DFT results

Crystal; Symmetry; Functional; Enthalpy of formation [eV atom⁻¹]
CuSbTe; Pnma; r2SCAN; -0.1